First-principles data

m-ZrO2, H at an interstitial site next to C at the O position, charge 0, spin 1/2, on the O site with 3 Zr at a mean 2.09 Å, about C1 symmetry, nucleus: C with 1 H at 1.10 Å and 3 Zr at 2.20 to 2.33 Å, part of the defect and with the most spin by r²SCAN on HSE06 geometries (remark: this charge is never the stable one; in a test radical the isotropic part was over 25% off the all-electron value) -> isotropic ¹³C hyperfine coupling a 107 MHz, axial ¹³C hyperfine coupling b (A∥ = a + 2b) 64.3 MHz
N-doped 4H-SiC (P6₃mc, 3.0×10²¹ cm⁻³, 6.25% of Si sites substituted), periodic neutral impurity centers of C1h symmetry, pseudo-cubic site with a first shell of 4 C, pristine r2SCAN lattice vectors, non-SOC calculation by TASK on r²SCAN geometries (remark: not checked against measurements; another form is close in energy, and other methods may prefer it) -> shift on doping of the lowest level into which the conduction band edge splits (minority spin) -0.006 eV, spectral weight of the lowest level into which the conduction band edge splits (minority spin) 26 %, shift on doping of the second-lowest level into which the conduction band edge splits (minority spin) 0.143 eV, spectral weight of the second-lowest level into which the conduction band edge splits (minority spin) 24 %, shift on doping of the third-lowest level into which the conduction band edge splits (minority spin) 0.271 eV, spectral weight of the third-lowest level into which the conduction band edge splits (minority spin) 29 %